Simulation summary

Compound, Symmetry, Case, Theory, Remark, Result
hexagonal Ir2Os3V9B22, P-6m2, -, r²SCAN, -, formation energy per atom -0.62 eV per atom
monoclinic VSnF4, P2_1/c, -, r2SCAN+U+rVV10, -, largest site-resolved magnetic moment 2.26 μB; magnetization 0.00 T; energy of the lowest non-ferromagnetic order relative to the ferromagnetic state -6 meV per magnetic atom
monoclinic BaCaVO9P2, P2_1/c, -, r2SCAN+U, -, calculated lowest direct bandgap 2.33 eV
hexagonal FeScC2, P6_3/mmc, "double counting: fixed, bands: pbesol, kelvin: 600", "PBEsol+DMFT at 600 K with a fixed double counting, paramagnetic", -, "DMFT spectral gap in the paramagnetic state 0.0 eV; DMFT mass enhancement 1.84; γ per formula unit (DMFT) 13.5 mJ/(mol K²); DMFT long-time local moment along one axis in the paramagnetic state, maximum over sites 0.78 μB; largest DMFT instantaneous on-site magnetic moment (z component) 1.90 μB"
rhombohedral Sr2SBr2, R-3m, -, HSE, -, calculated lowest direct bandgap 5.14 eV
Sc3WO6, R32, -, r2SCAN+U, -, B0 193 GPa
hexagonal ordered Ga0.6Al0.4N, P6_3mc, -, r²SCAN, -, formation energy per atom -1.04 eV per atom
triclinic Au8Sb6Se17, P-1, spin-unpolarized, r2SCAN+rVV10, -, D_calc 7.22 g/cm³; E_coh per atom 3.15 eV per atom
Cr2NiIn, F-43m, -, r²SCAN, -, cell volume per atom 14.9 Å³/atom
monoclinic RuTmSr2O6, P2_1/c, -, r²SCAN, -, maximum altermagnetic splitting ΔE_max 0.09 eV; average altermagnetic spin splitting 0.012 eV; E(lowest non-altermagnetic order) − E(lowest altermagnetic order) 0.3 meV per magnetic atom
rhombohedral Ti2MnNiO6, R3, -, "HSE06 fit to orders, Monte Carlo", -, Curie temperature from HSE06 energy mapping 49 K
trigonal BiLi2IO5, P3, -, r²SCAN, -, cell volume per atom 14.3 Å³/atom
monoclinic NbLaBaO5, P2_1/c, -, r²SCAN, -, D_calc 6.09 g/cm³; decomposition energy (negative if stable) 92 meV/atom; E_coh per atom 6.60 eV per atom
cubic Ga2PtPd3Sc2, Pn-3m, -, r²SCAN, -, magnetic moment 0.00 μ_B/atom
tetragonal Sn2Ga2Tl4Te7, I4/mcm, -, "a learned potential, on a structure that the potential relaxed and DFT didn't", -, "mean atomic volume of the structure optimised with a machine-learned potential and not with DFT 31.71 Å³/atom; MLIP formation energy (MLIP-relaxed structure, no DFT relaxation) -0.234 eV per atom; ML-potential decomposition energy (negative if stable, structure relaxed by the potential and not by DFT) 135 meV/atom"
tetragonal PbSrAs2, I-42d, -, r2SCAN+rVV10, -, magnetic moment 0.00 μ_B/atom
BiNi2TiO6, P31c, -, r2SCAN+U+rVV10, -, magnetic moment 0.00 μ_B/atom
rhombohedral Mo2Be4CN4, R3m, -, r²SCAN, -, calculated bandgap energy 1.02 eV
triclinic Mo2Fe4O9, P-1, -, r2SCAN+U, -, energy of the lowest non-ferromagnetic order relative to the ferromagnetic state -270 meV per magnetic atom
monoclinic Fe2NiO4, C2/m, -, r2SCAN+U, -, energy lowering from the most stable collinear to a spiral spin structure 5.7 meV per magnetic atom; turn angle per unit length of the magnetic spiral 147 ° per nm; spin-spiral period length 2π/q 25 Å
monoclinic SiAs2S5, P2_1/c, -, r²SCAN, -, D_calc 2.71 g/cm³; decomposition energy (negative if stable) 1 meV/atom; E_coh per atom 3.54 eV per atom
orthorhombic TiAg2O3, Cmc2_1, -, DD-r2SCANH with spin-orbit coupling, -, "DD-r²SCANH direct–fundamental gap difference Eg,dir − Eg 0.64 eV"
trigonal Mn3Na2O4, P-3m1, -, r2SCAN+U, -, magnetisation μ₀M with spins free to rotate 0.00 T; net moment per magnetic atom from an unconstrained noncollinear calculation 0.00 μB
rhombohedral Cr3Nb2C4, R-3m, -, r²SCAN, -, B0 192 GPa
orthorhombic NbGa2O5, Pna2_1, -, r²SCAN, -, formation energy per atom -2.34 eV per atom
orthorhombic Ni4CoLa(041) slab, Cmmm, -, r²SCAN, -, electron work function 3.63 eV
monoclinic ZrNiMgO4, P2/c, -, r2SCAN+U, -, largest site-resolved magnetic moment 1.67 μB; magnetization 0.00 T; energy of the lowest non-ferromagnetic order relative to the ferromagnetic state -2 meV per magnetic atom
hexagonal Pd9Mn3La2P4Te3, P-6, -, GGA-PBEsol, -, cell volume per atom 17.4 Å³/atom
orthorhombic TiAl3MgLi5F20, Cmm2, -, QSGW, -, minimum direct band gap (QSGW) 11.32 eV
BaSrPb2Sn2, P2/m, -, r2SCAN+rVV10, -, formation energy per atom -0.61 eV per atom
hexagonal VNb4Se8, P6_3/mmc, -, r2SCAN+rVV10, -, formation energy per atom -1.10 eV per atom
Ba21Bi8Br18, Fm-3m, (210) surface, r²SCAN, may be polar, surface energy per unit area 0.33 J/m2